{"formula": "La4As2SSe2", "sg": "C2/m", "case": "+1% uniaxial strain along [010]", "xc": "r²SCAN", "DOS within ~0.2 eV of E_F [states/eV per atom]": 0.305, "ΔE vs. the undeformed cell [meV/atom]": 0.505, "uniaxial stress (+ tensile, − compressive) [GPa]": 0.626}
{"formula": "C18H8N4O2", "sg": "C2/m", "case": "at 1 GPa", "xc": "HISS", "calculated band gap [eV]": 2.94}